Computed values

Calculations on the mean spectrum of 8 random O atoms in amorphous phase of In-Ga-Zn-O with 5:1:6 cation stoichiometry (undefected host, quenched structure no. 6, broadening width 1 eV, energies corrected to reproduce the experimental peak in ZnO) with r2SCAN with a full core hole (remark: not checked against measurements; a learned potential made the glass) yield a height of the only peak in the O K-edge absorption cross-section of 0.92 Mb.

Calculations on a Zn atom (bonded to 4 O at 1.97 to 2.04 Å) in amorphous phase of In-Ga-Zn-O with 1:3:2 cation stoichiometry (pristine structure from quench run 6) with r2SCAN with semicore states (remark: such values missed their lab check; a learned potential made the glass) yield a ⁶⁷Zn C_Q of 29.5 MHz.

With r2SCAN molecular dynamics, we obtain for one impact of a neutral 25 eV Ar atom on α-quartz SiO2(0001) with 9.7 geminal silanols per nm², after 9.7 exchanges per nm² of OH for F (incident along the normal, aimed at a point 0.1 Å from the highest Si atom, on a line that passes 0.91 Å from F 1.3 Å above the top and 0.10 Å from Si at the top, slab at 0 K, depths below the host's highest atom, negative above it) (remark: one trajectory, not a mean) a distance of the incident particle from the nearest target atom 63.9 fs into the simulation of 2.53 angstrom, a distance of the incident particle from the nearest target atom 127.5 fs into the simulation of 2.85 angstrom, a distance of the incident particle from the nearest target atom 210.1 fs into the simulation of 3.24 angstrom, a distance of the incident particle from the nearest target atom 251.5 fs into the simulation of 3.16 angstrom and a distance of the incident particle from the nearest target atom 334.7 fs into the simulation of 3.47 angstrom.

Calculations on the product complex of the gas-phase ligand exchange Ir(hfac)(CO)2 + AlCl3 → IrCl(CO)2 + Al(hfac)Cl2 (singlet; hfac: hexafluoroacetylacetonate) with PBE0-D3(BJ)//ωB97X-D3(BJ) (remark: not checked against measurements) yield a 298 K enthalpy referenced to the isolated reactants of -146.9 kJ mol⁻¹.

With r2SCAN+rVV10//rev-vdW-DF2, we obtain for MoOCl4* dissociation into MoOCl3* and Cl* on Si-terminated Mo3Si(110) with 5.2 preadsorbed I atoms per nm² (slab cell with a surface area of 1.35 nm²) (remark: the same calculation in rev-vdW-DF2 missed its lab check on clean surfaces' barriers; only an estimate, as no saddle converged; it binds differently on the clean surface) a difference in gas-referenced transition-state energy between the covered and clean surfaces (covered − clean) of 1.44 eV.

With DFT-r2SCAN, we obtain for the phosphorus–tin complex (P_In–Sn_In) in indium monophosphide (InP) (charge +1, Cs symmetry, local vibrational mode: the 11th highest of 11, in a phonon gap) an angle of the mode eigenvector to a ⟨110⟩ axis at the defect's phosphorus atom of 4 degrees.

Calculations on V_O–H complex near the a-HfO2/a-Al2O3 interface (0.1 Å into the a-Al2O3 from interface 1) with HISS (remark: one site in one model; a lower structure may be missing; the passivant doesn't stay bonded at the defect; not checked against measurements) yield an energy gain on capture of a free H atom (positive if bound) without change of the charge state +2 of 0.64 eV.

With DFT-PBEsol, we obtain for the manganese–vacancy complex (Mn_Ag–V_Ag) in metallic silver (Ag) (in the lowest-energy configuration along its migration path) an on-site magnetic moment of the solute of 4.1 μ_B and a ΔM_tot (defective minus pristine cell) of 4.5 μ_B.

Calculations on hafnium-site vanadium in hafnon (hafnium(IV) silicate) (spin-polarized, total moment 2 μB at charge state -1 and 3 μB at charge state -2) with DFT-HSE06 (remark: such barriers missed their lab check, and real ones can be far lower) yield a Marcus barrier for electron capture in charge state -1 of 0.14 eV.

Calculations on a (01-12) slab of tantalum(III) nitride (TaN) [P-6m2] (WC-type structure, 16.3 Å slab relaxed in a 1×1 surface cell, cleaved between planes 0.42 Å apart, N-terminated on one side and Ta-terminated on the other, on the Ta-terminated face, for the N atom 0.80 Å below the topmost atom) with DFT-r2SCAN (remark: r2SCAN probably overstates the clean faces' magnetism) yield an outward relaxation relative to the bulk-terminated position of -0.07 angstrom, a displacement parallel to the surface from the ideal bulk site of 0.01 angstrom, a q_Bader of -1.62 e, a minimum N-Ta distance of 2.174 angstrom and an on-site magnetic moment m of 0.01 μ_B.

Calculations on tantalum-site molybdenum (Mo_Ta) in Aurivillius-phase strontium bismuth tantalum oxide [Cmc21] with DFT-HSE06 yield a d_min(Mo–O), q = +1 of 1.76 angstrom, a displacement of Mo from the lattice site in charge state +1 of 0.05 angstrom, a d_min(Mo–O), q = 0 of 1.75 angstrom, a displacement of Mo from the lattice site in charge state 0 of 0.02 angstrom, a d_min(Mo–O), q = -1 of 1.82 angstrom and a displacement of Mo from the lattice site in charge state -1 of 0.02 angstrom.

Calculations on the calcium–titanium complex (Ca_Hf–Ti_Hf) in monoclinic hafnium(IV) oxide [P21/c] (q = -2) with DFT-r2SCAN yield a net Bader charge of one oxygen atom located 0.8 Å from the centre of the defect of -1.17 e, a net Bader charge of one oxygen atom located 2.3 Å from the centre of the defect of -1.26 e, a net Bader charge of one oxygen atom located 2.4 Å from the centre of the defect of -1.25 e, a net Bader charge of one oxygen atom located 2.5 Å from the centre of the defect of -1.35 e, a q_Bader(O) for one atom 3.0 Å from the defect center (lower of 2 distinct values at this distance) of -1.34 e and a net Bader charge of one oxygen atom located 3.0 Å from the center of the defect, for the higher-valued of 2 kinds of site there of -1.28 e.

With RPBE on r2SCAN geometries, we obtain for the recoil ejection of Al2Cl6 from the surface of Cl/Al(111) at a coverage of 14.5 atoms/nm² (whole Al2Cl6 group kicked along the outward surface normal, 1 Al–Cl bond to the surface, group's Al atom 1.21 Å below the topmost atom, 0.83 nm² cell, 0 K) (remark: the same calculation in r2SCAN missed its lab check on differences between elements' cohesive energies) an unrelaxed binding energy of Al2Cl6 (cost of removal as a neutral unit, all atoms fixed) of 1.28 eV.

Calculations on diffusion of the pair of substitutional S and a vacancy on Ru sites in bulk RuAl with DFT-PBEsol (remark: the same calculation in r2SCAN missed its lab check; the defect's lowest form includes an antisite, and might come apart; a path might leave an antisite behind) yield a barrier to migration of 2.06 eV.

Calculations on S bound to the Si vacancy in vanadium disilicide (VSi2) [P6222] with DFT-r2SCAN (remark: not checked against measurements) yield a base-10 logarithm of the number of vacancies per host atom needed to bind half of the sulfur atoms at 100 °C of -92.3, a base-10 logarithm of the number of vacancies per host atom needed to bind half of the sulfur atoms at 400 °C of -51.5 and a base-10 logarithm of the number of vacancies per host atom needed to bind half of the sulfur atoms at 800 °C of -32.6.

Calculations on *NH3 → *NH2 + *H on CH3*-precovered Ru(0001), 6.9 CH3* nm⁻² (slab cell with a surface area of 1.02 nm²) with RPBE//rev-vdW-DF2 (remark: not checked against measurements) yield a reaction energy with each species adsorbed separately of 0.38 eV.

With DFT-HSE06, we obtain for zinc-site iridium (Ir_Zn) in zinc monoxide (ZnO) (spin-polarized, total moment 2 μB at charge state +1 and 3 μB at charge state 0) (remark: a lower electronic state was found; from an extrapolated curve; such values missed their lab check) a Franck–Condon energy E_FC in final charge state 0, from the ground-state geometry of initial charge state +1 of 2.03 eV.

With DFT (LDA), we obtain for a two-layer HfSSe on HfS2 heterostructure in the AbC BaC stacking, with S-Hf-Se sequence from the bottom in the top layer (stacking notation starts at the bottom, capitals mark anions, common in-plane lattice imposed on the layers) (remark: not checked against measurements) an E_tot − E_tot(AbC AcB stacking) of -2.15 meV per unit cell, a vertical distance between the nearest atomic planes of adjacent layers of 2.893 angstrom, an electrostatic potential of the top vacuum region relative to the bottom one of -80.5 mV, a wavenumber of the rigid-layer shear mode of 12.6 cm⁻¹ and an out-of-plane rigid-layer mode frequency of 31.4 cm⁻¹.

Calculations on a Ga atom (bonded to 4 O at 1.84 to 1.89 Å) in amorphous In-Ga-O with In:Ga = 1:1 (pristine structure from quench run 5) with r2SCAN with semicore states (remark: such values missed their lab check; a learned potential made the glass) yield a C_Q (e²qQ/h) of ⁷¹Ga of 9.9 MHz.

With RPBE ΔSCF on r2SCAN+rVV10 geometries, we obtain for a Hf atom (in C6H18HfN3; bonded to 3 N, and to 2 Si of the surface) of reacted HfCp(NMe2)3 (split into C6H18HfN3 (on Si and Ti) and C5H5 (on Ti)) on bare C54-phase TiSi2(001) (adsorbate coverage of 0.64 per nm²) (remark: not checked against measurements; the thin slab distorts; the surface is metastable, as it has a lower form; other products may be lower; less sure for a transition metal in a compound) a core-level Hf 4f7/2 binding-energy shift (relative to Hf bonded to 3 N and 5 C in gaseous HfCp(NMe2)3, after adding the adsorbate-free surface's work function) of -1.80 eV.

With DD-r2SCAN, we obtain for a zinc monovacancy (V_Zn) in zinc monoselenide (ZnSe) (spin-polarized, total moment 1 μB at charge state -1 and 0 μB at charge state -2) (remark: from an extrapolated curve; such barriers missed their lab check, and real ones can be far lower) a Marcus barrier for electron capture in charge state -1 of 2.50 eV and a Marcus barrier height for hole trapping at the defect with charge -2 of 0.23 eV.

Calculations on the ligand transfer F* + TiCl4 → Cl* + TiFCl3, which hands Cl to a top Al atom (originally bonded to 5 F; already with 1 Cl in place of as many F) on α-AlF3(01-12) at its fivefold site (1.92 nm² cell) with rev-vdW-DF2//r2SCAN+rVV10 (remark: r2SCAN+rVV10 missed its lab check on barriers; no saddle was found; other bonds change too; the barrier may be largely the molecule's release from another site; the ligand ends on another atom) yield an activation energy from the adsorbed state of 1.39 eV.

With DFT-r2SCAN, we obtain for an O atom (bonded to 3 In and 1 Ga; 3.11 Å from the defect) at an O vacancy (charge +2; the missing O was bonded to 2 In and 1 Ga; nearest metals Ga at 2.0 Å, In at 2.3 Å, In at 2.5 Å, Ga at 2.7 Å and In at 3.0 Å) in amorphous In-Ga-O with In:Ga = 2:1 (remark: such values missed their lab check; a learned potential made the glass) a NQCC C_Q for ¹⁷O of 2.47 MHz and an asymmetry parameter of the nuclear quadrupole interaction of 0.85.

With LDA on PBEsol geometries, we obtain for Mo randomly substituted for Si in moly disilicide (MoSi2) [I4/mmm] (5.8 per 100 lattice sites, i.e. 9% of the Si sublattice, ferromagnetic initialization) (remark: relaxed without spin) an average local moment magnitude of 0.00 μ_B and a maximum magnitude of the on-site magnetic moment of 0.00 μ_B.

With harmonic transition-state theory on r2SCAN+rVV10//rev-vdW-DF2, we obtain for cyclo[CCCH2CH2CH(O)CCH2CH]* → cyclo[CCCH2CH2CH(O)CCHCH]* + H* on Ir(100) (remark: the same calculation in rev-vdW-DF2 missed its lab check on barriers) a log10 k_f(200 °C) in s⁻¹ of 8.5, a log10 k_f(300 °C) in s⁻¹ of 9.4, a log10 k_f(400 °C) in s⁻¹ of 10.1 and a log10 of the reverse rate constant in s⁻¹ at 300 °C, per site at unit coverages of 5.7.

Calculations on the carbon–strontium complex (C_O–Sr_Zr) in monoclinic zirconium(IV) oxide (most stable configuration of each charge state) with DFT-HSE06 (remark: the supercell may bias an open shell's anisotropy; not checked against measurements) yield a hydrostatic strain-induced shift in formation energy for charge state q = -1 at ΔV/V = -1.5%, with E_F at the valence band maximum of 311 meV, a hydrostatic strain-induced shift in formation energy for charge state q = -1 at ΔV/V = +1.5%, with E_F at the valence band maximum of -296 meV, a formation enthalpy change of the defect in charge state -1 with -2% equibiaxial strain in the (001) plane, Fermi energy at the valence-band edge of 796 meV, a formation enthalpy change of the defect in charge state -1 with +2% equibiaxial strain in the (001) plane, Fermi energy at the valence-band edge of -780 meV, a formation energy relative to the unstrained crystal at -1% strain under [100] uniaxial stress, charge -1, Fermi energy at the valence band edge of 180 meV and a formation energy relative to the unstrained crystal at +1% strain under [100] uniaxial stress, charge -1, Fermi energy at the valence band edge of -188 meV.

Calculations on the tungsten–vacancy complex (W_Hf–V_Hf) in ordered Hf0.5Zr0.5O2 [Pc] (polar orthorhombic phase, Hf and Zr in alternate (001) planes, charge -3, spin 1/2, about C1 symmetry, nucleus: Zr with 7 O at 1.94 to 2.46 Å, 3.87 Å from the atom with the most spin) with r2SCAN on HSE06 geometries (remark: not checked against measurements) yield an e²qQ/h (⁹¹Zr) of -26.9 MHz.

Calculations on the wet-etch step in which HCl in water breaks the Nb-O bond of the Nb2O5 cluster model NbO(OH)2-ONbO(OH)2 (with 3 extra waters treated explicitly, 1 mol L⁻¹ preassembled etchant, metal first coordinates the incoming group) with ωB97M-V/SMD//B3LYP-D4 (remark: this method missed its lab check; the metal has fewer neighbors than in many solids, so may react far more easily than its film; the metal may hold too few waters; ωB97M-V's barriers on metals are below measured ones; forms with a further bridge, which can be much lower, were left out) yield a Gibbs free energy barrier at 25 °C (largest rise from the reactants or any preceding minimum) of 37.5 kJ mol⁻¹ and a common logarithm of the transition-state theory (TST) rate per bond per second with 1 molar pre-associated etchant at 25 °C of 6.2.

Calculations on a Zn atom (bonded to 4 O at 1.96 to 2.12 Å) in amorphous phase of In-Ga-Zn-O with 2:1:2 cation stoichiometry (pristine structure from quench run 7) with LAK on r2SCAN geometries (remark: such values missed their lab check; a learned potential made the glass) yield a ⁶⁷Zn C_Q of -19.1 MHz.

With HSE06 ΔSCF on r2SCAN+rVV10 geometries, we obtain for a surface O atom (bonded to 2 La, and to C of the adsorbate; accepting an H bond from O; level with the adsorbate-free surface's top heavy atom) beside intact adsorbed hexafluoroacetylacetone (enol) on hydroxylated hexagonal La2O3(0001), with 10.0 OH per nm² (coverage 0.83 per nm²) (remark: its lab check passed, but had no case like this; one of several forms of this termination; the surface is metastable, as it has a lower form; the substrate's O line converged slowly; a bond of the surface opens; a little less sure, as it converged slowly) an O 1s core-level shift with respect to the substrate line of 2.51 eV.

With HSE06 on r2SCAN geometries, we obtain for an O atom (of a hydroxyl; neighbours Ga at 2.02 Å (which has 5 O), Ga at 2.04 Å (6 O), Ga at 2.23 Å (5 O); H at 0.969 Å; 0.97 Å from the defect) at interstitial H (charge -1; as a hydroxyl; nearest metals Ga at 2.4 Å, Ga at 2.5 Å, In at 2.6 Å, Ga at 2.7 Å and In at 2.9 Å) in amorphous In-Ga-Zn oxide (In:Ga:Zn = 2:3:1) (remark: such values missed their lab check; a learned potential made the glass; it may ionize in a larger cell; metals trap two of the electrons, and in HSE06 such forms are almost never as stable as charge +1; the sign means little, as η is near 1) a NQCC C_Q for ¹⁷O of -6.62 MHz and an asymmetry parameter of the nuclear quadrupole interaction of 0.92.

Calculations on antipolar orthorhombic (Pbca) HfO2 with Gd on 6.25% of the cation sites and compensating vacancies on 1.56% of the O sites (clamped to the polar phase's (111) plane at -2% biaxial strain, in its own lowest orientation, one quasi-random Hf30Gd2O63 cell) with DFT-PBEsol (remark: not checked against measurements) yield an energy above the polar Pca2_1 film of -11.8 meV per formula unit.